Task: estimate the r2SCAN+rVV10//rev-vdW-DF2 result for OH* dissociation to H* and O* on the Rh(111) surface (remark: the same calculation in rev-vdW-DF2 missed its lab check; the slab's lower magnetic state isn't used).
Answer: intrinsic activation energy of the surface step, from the adsorbed reactant 1.11 eV

Q: What does rev-vdW-DF2 give for the reaction Ta(N(CH3)2)5(NH2)* → Ta(N(CH3)2)4(NH2)* + N(CH3)2* on N-terminated ε-TaN(10-11) (remark: this method missed its lab check)?
A: The intrinsic activation energy of the surface step, from the adsorbed reactant is 0.22 eV.

Q: What does RPBE//rev-vdW-DF2 give for (CH3)3CNH2* → CH3C(CH2)(CH3)NH2* + H* on Mo(110)?
A: The intrinsic activation energy of the surface step, from the adsorbed reactant is 0.87 eV and the transition-state energy referenced to the vapour-phase reactant is 0.50 eV.

Q: What does r2SCAN+rVV10//rev-vdW-DF2 give for CH3C* → CH2C* + H* on Ru(0001) (remark: the same calculation in rev-vdW-DF2 missed its lab check)?
A: The intrinsic activation energy of the surface step, from the adsorbed reactant is 0.42 eV.

Task: estimate the r2SCAN+rVV10//rev-vdW-DF2 result for CH2NH(ads) → CH2N(ads) + H(ads) on IrAl(110) with mixed Al/Ir termination (remark: the same calculation in rev-vdW-DF2 missed its lab check).
Answer: intrinsic activation energy of the surface step, from the adsorbed reactant 1.16 eV and transition-state energy referenced to the vapour-phase reactant -0.71 eV

Q: What does rev-vdW-DF2 give for the reaction Al(acac)(CH3)2* → Al(acac)(CH3)* + CH3* on Al/Co-terminated CoAl(110) (acac: acetylacetonate) (remark: this method missed its lab check; the program warned about an electronic state)?
A: The intrinsic activation energy of the surface step, from the adsorbed reactant is 0.25 eV and the transition-state energy referenced to the vapour-phase reactant is -1.77 eV.

Q: What does rev-vdW-DF2 give for scission of surface-bound CNC(CH3)NCO into surface-bound CH3C(N)NC and CO on Ir(111) (remark: this method missed its lab check)?
A: The intrinsic activation energy of the surface step, from the adsorbed reactant is 0.69 eV.

Q: What does optB88-vdW//rev-vdW-DF2 give for scission of surface-bound W(C2H5)F3 into surface-bound WF3 and C2H5 on W(110) (remark: the same calculation in rev-vdW-DF2 missed its lab check)?
A: The intrinsic activation energy of the surface step, from the adsorbed reactant is 0.55 eV.

Q: What does rev-vdW-DF2 give for decomposition of surface-bound OH to H* and O* on Si-terminated C54 TiSi2 (111) (remark: this method missed its lab check)?
A: The intrinsic activation energy of the surface step, from the adsorbed reactant is 0.69 eV.

Q: What does RPBE//rev-vdW-DF2 give for the reaction (EtCp)* → cyclo[C(CHCH3)CHCHCHCH]* + H* on Ru/Si-terminated CsCl-type RuSi(110)?
A: The intrinsic activation energy of the surface step, from the adsorbed reactant is 0.57 eV.

Task: estimate the optB88-vdW//rev-vdW-DF2 result for the reaction SiH2Cl* → SiH2* + Cl* on Ni/Si-terminated NiSi(010) (axes b < a < c) (remark: the same calculation in rev-vdW-DF2 missed its lab check).
Answer: intrinsic activation energy of the surface step, from the adsorbed reactant 0.04 eV

Task: estimate the RPBE//rev-vdW-DF2 result for the fragmentation of surface-bound Si3H8 into surface-bound SiH3SiH2 and SiH3 on the silicon-terminated (10-11) face of MoSi2 in its hexagonal form (remark: a lower path, on which other bonds change too, may exist; further bonds break past the saddle; the reactant is unbound in this method, so this means little).
Answer: intrinsic activation energy of the surface step, from the adsorbed reactant 1.34 eV